Simulation summary

With LAK on r2SCAN geometries, we obtain for a Zn atom (bonded to 5 O; 3.15 Å from the defect) at interstitial H (charge +1; as a hydroxyl; nearest metals Ga at 2.5 Å, In at 2.7 Å, Ga at 2.9 Å, In at 3.1 Å and Zn at 3.1 Å) in a-InGaZnO4 cooled at a rate of 3 × 10¹² K/s (remark: such values missed their lab check; a learned potential made the glass) a ⁶⁷Zn NQCC (C_Q) of -14.3 MHz.
With r2SCAN+rVV10, we obtain for antipolar orthorhombic (Pbca) Hf0.5Zr0.5O2 with Er on 6.25% of the cation sites and compensating vacancies on 1.56% of the O sites (clamped to the polar phase's (111) plane at +2% biaxial strain, in its own lowest orientation, one quasi-random Hf15Zr15Er2O63 cell) (remark: not checked against measurements) a total energy relative to the ferroelectric orthorhombic (Pca2_1) film of -9.1 meV per formula unit.
With r2SCAN, we obtain for an O atom (bonded to 2 In, 1 Ga and 1 Zn; 3.66 Å from the defect) at an O vacancy with two H 2.1 and 4.1 Å away (charge +2; as one H on metal and a hydroxyl; the missing O was bonded to 1 In and 2 Ga; the metals nearest to the vacant site are Ga at 2.4 Å, In at 2.5 Å, Ga at 2.6 Å, In at 3.2 Å and In at 3.3 Å) in amorphous mixed oxide of indium, gallium and zinc in the atomic proportions 3:2:1 (remark: such values missed their lab check; a learned potential made the glass) a C_Q(¹⁷O) of 2.90 MHz and an asymmetry parameter η of the electric field gradient tensor of 0.59.
Calculations on In/WC(0001) (W-terminated, clean), single adatom (no reaction with the surface) with r2SCAN+rVV10 (remark: this method missed its lab check) yield an energy required to remove the adatom from the surface to vacuum as a free atom of 3.02 eV.
With r2SCAN with HSE06 band edges, we obtain for Ir substituting for Al in InAl3P4 in P-43m (ordered alloy, at the chemical-potential limit that minimizes the defect formation energy, μ_Ir = -1.21 eV and μ_Al = -0.86 eV referenced to the elements) (remark: not checked against measurements) an E_form (EF at midgap) of 2.93 eV.
Calculations on a substrate-free HfO2 film with a thickness of 6 cation layers, cut parallel to the (010) plane of the polar Pca21 crystal (polar axis c, 2×1 cell, bare, doped with 1 Al for Hf and 1 interstitial H per 53 Å² cell, dopants in the outermost cation layer at the face with the higher vacuum level before doping) with one-shot HSE06 on r2SCAN+rVV10 orbitals and geometries (remark: not checked against measurements; the k-mesh can miss a band edge) yield an IE on the side of the slab with the higher vacuum level before doping of 7.97 eV, an IE at the face with the lower vacuum level in the undoped film of 8.89 eV, an electron affinity at the face with the higher vacuum level before doping of 2.38 eV, an electron affinity at the face with the lower pre-doping vacuum level of 3.31 eV and a calculated band-gap energy (counting any surface states) of 5.59 eV.
With r2SCAN+rVV10 with HSE06 band edges + a hydrogenic model with r2SCAN's band mass, we obtain for Nb substituting for Pb in galena (lead(II) sulfide) (remark: spin-orbit coupling matters here, and is left out; less sure for a partly filled d or f shell; this method missed its lab check) a transition level ε(+3/+2) measured from the VBM of 0.80 eV, a transition level ε(+3/+2) measured down from the CBM of 0.01 eV, a transition level ε(+2/+1) measured from the VBM of 0.80 eV, a transition level ε(+2/+1) measured down from the CBM of 0.00 eV, a transition level ε(+1/0) measured from the VBM of 0.80 eV and a donor ionization energy (+1/0) of 0.00 eV.
With r2SCAN, we obtain for a pair made of Cl substituting for O and Zn substituting for Al in α-aluminum oxide in R-3c (lowest-energy structure taken separately for each charge) (remark: not checked against measurements) a transition level ε(+1/0) measured from the VBM of 0.18 eV, a d(ET − EV)/dp, +1/0 level of -6 meV/GPa and a pressure coefficient of EC − ε(+1/0) of 56 meV/GPa.
Calculations on Pd substituting for C in 4H-silicon carbide in P63mc (4H structure, h site of the C sublattice, 1 × 10^20 charge-neutral defects per cm³) with r2SCAN + T-matrix and Boltzmann transport (remark: this method missed its lab check) yield an average inverse relaxation time for phonon-defect scattering at 2 THz (mass term only) of 1.0 ns⁻¹, an average inverse relaxation time for phonon-defect scattering at 3 THz (mass term only) of 7.5 ns⁻¹, an average inverse relaxation time for phonon-defect scattering at 4 THz (mass term only) of 48 ns⁻¹, an average inverse relaxation time for phonon-defect scattering at 6 THz (mass term only) of 360 ns⁻¹, an average inverse relaxation time for phonon-defect scattering at 8 THz (mass term only) of 85 ns⁻¹ and an average inverse relaxation time for phonon-defect scattering at 12 THz (mass term only) of 74 ns⁻¹.
Calculations on the gas-phase abstraction Rh(EtCp)(chd) + CH3 → Rh(cyclo[CH2CHCHCHCHCH])(EtCp) + CH4 (chd: 1,3-cyclohexadiene) with transition-state theory with Eckart tunneling on PBE0-D3(BJ)//ωB97X-D3(BJ) (remark: not checked against measurements) yield a decadic logarithm of the reaction rate constant in cm³ per molecule per second at 100 °C in the high-pressure limit of -15.1, a decadic logarithm of the reaction rate constant in cm³ per molecule per second at 200 °C in the high-pressure limit of -14.7, a decadic logarithm of the reaction rate constant in cm³ per molecule per second at 300 °C in the high-pressure limit of -14.5 and a decadic logarithm of the reaction rate constant in cm³ per molecule per second at 400 °C in the high-pressure limit of -14.3.
With TASK, we obtain for V_Ga near the interface of Al2O3 on Ga-terminated GaAs(001) (depth 3.2 Å into GaAs from interface 1 (top cation-terminated GaAs(001)/Al2O3 interface), bonded to 4 As) (remark: one site in one model; one charge is only metastable; includes a wider rearrangement of the stack; the defect moves or rebonds away from this site; not converged with the cell's size; the same calculation in HSE06 missed its lab check) a (+2/+1) charge transition level above the VBM of GaAs of -0.19 eV.
Calculations on the loss of one H atom from adsorbed Ir(CH2CHCH2)3 to the Ir(111) surface, leaving Ir(CH2CHCH2)2(CH2CCH2)* and H*, at a NH precoverage of 3.7 per nm² (A = 1.61 nm²) with optB88-vdW//rev-vdW-DF2 (remark: the same calculation in rev-vdW-DF2 missed its lab check on clean surfaces' barriers; counts from the reactant's rearranged layer; the top may be too high, as its layer is in a higher form than the reactant's; the search may have missed a lower arrangement of the layer; the barrier may be too low, as DFT didn't follow the whole path; any barrier to entering the layer is left out) yield an ETS relative to the gas-phase reactant of -0.47 eV.